Computed values

Within DFT (LDA), Zn substituting for Mg in Li2MgCl4 [Cmmm] (1 in 4) (remark: doubtful: it includes the strain energy of another functional's geometry) is found to have a substitution energy of 2.4 eV.
Fe3Ni4Ga [I4/mmm] was studied in PBEsol+DMFT, where its largest lasting moment of a d shell in the paramagnet equals 2.142 μB and its largest instantaneous moment of a d shell equals 2.531 μB.
Within r2SCAN+rVV10, the (11-20) surface of Mg4Pt2GaGe [P-6m2] (10.9 Å film) is found to have a work function of 4.3 eV.
Fe6In2SnPb3 [Imm2] was studied in DFT-r2SCAN (remark: not the ground state), where its energy of formation equals 0.2 eV per atom.
Within PBEsol+DMFT, S substituting for F (site 1 of 3) in NiBiF5 [C2/c] (1 in 20) (remark: not the ground state) is found to have a largest lasting moment of a d shell in the paramagnet of 1.928 μB and a largest instantaneous moment of a d shell of 1.946 μB.
Within GAM, a hafnium substitutional on indium in ZnInAlTe4 [I-4] (1/5 substitution) (remark: doubtful: it includes the strain energy of another functional's geometry) is found to have a substitution energy of 1.3 eV.
Within PET-OMAD-S (machine-learned potential), Pd substituting for Al in A15 Mo3Al [Pm-3n] (1 in 8) is found to have a substitution energy of 1.1 eV.
Within DFT-HSE06, a mercury substitutional on indium in SrMg2PtIn [I4mm] (1/5 substitution) is found to have a substitution energy of -0.3 eV.
A gallium substitutional on magnesium (10-fold site) in Mg4AuSn [R-3m] (1/16 substitution) was studied in DFT-HSE06, where its density of states within about 0.4 eV of the Fermi level equals 0.317 states/eV per atom.
Within DFT-r2SCAN, Ag2In (001) [I41/amd] (film thickness 12.6 Å) is found to have a theoretical band gap of 0.0 eV.
Within DFT-PBEsol, neutral interstitial oxygen in Bi2Se3 [R-3c] (30-atom host supercell, Se-rich regime) is found to have a defect formation energy of -0.5 eV.
Within DFT-PBEsol, Nb substituting for Si in beta-Si3N4 [P63/m] (16.7% Nb) (remark: doubtful) is found to have a net spin moment of the cell of 0.250 μB.
Zr6C2O [Pnnm] was studied in DFT-HSE06 (remark: doubtful: it includes the strain energy of another functional's geometry), where its energy of formation equals -1.1 eV per atom.
A slab model of the (001) surface of ZrAuAl2 (thickness ≈ 13 Å, indices referred to the ordered cell, Ga substituted for the outermost Al) was studied in optB88-vdW, where its theoretical band gap equals 0.0 eV.
Within r2SCAN+rVV10, KZn4P3 (11-20) [R-3m] (film thickness 10.0 Å) is found to have a surface energy of 0.7 J/m².
FrNa2AsS4 (100) [I-42m] (film thickness 14.4 Å) was studied in DFT-HSE06, where its surface energy equals 0.2 J/m².
Within DFT-r2SCAN, a zinc substitutional on niobium in B-Nb2O5 (1/8 substitution) is found to have a lattice constant a of 12.84 Å, a lattice constant b of 4.936 Å, a lattice constant c of 5.567 Å, a mean distance from the doped site to its 6 nearest neighbours of 2.061 Å and a change in volume per atom of 1.329 %.
An indium substitutional on gallium (site 6 of 6) in Ga6NP2As3 [Pm] (1/12 substitution) was studied in DFT-HSE06, where its theoretical gap between filled and empty levels equals 0.075 eV.
A slab model of the (001) surface of Au2Cu3 (~15 Å thick) was studied in DFT-r2SCAN (remark: doubtful), where its work function equals 4.8 eV.
Al substituting for S (site 2 of 3) in ZrS3 [P21/m] (1 in 36) was studied in rVV10, where its lattice constant a equals 5.184 Å, its lattice constant b equals 3.658 Å, its lattice constant c equals 9.004 Å, its mean distance from the doped site to its nearest neighbour equals 2.188 Å and its change in volume per atom equals -0.567 %.
Within TM, MgLaPd2 [R-3m] is found to have a density of states within about 0.2 eV of the Fermi level of 0.487 states/eV per atom and a mean Fermi velocity of 4.956 10⁵ m/s.
A (100)-oriented surface of baryte (BaSO4) (film thickness 4.4 Å) was studied in HSE12+SOC (remark: doubtful: it includes the strain energy of another functional's geometry), where its surface energy equals 0.4 J/m².
Within DFT-HSE06, a neutral cadmium antisite on the zinc site in MgCdZnO3 [C2/m] (36-atom cell, μi = μi(pure element)) is found to have a defect formation energy of 1.2 eV.
An iridium substitutional on nickel in CdI2-type NiO2 (1/9 substitution) was studied in r2SCAN+D3(BJ), where its lattice constant a equals 2.824 Å, its lattice constant c equals 4.319 Å, its mean distance from the doped site to its 6 nearest neighbours equals 1.975 Å and its change in volume per atom equals 2.310 %.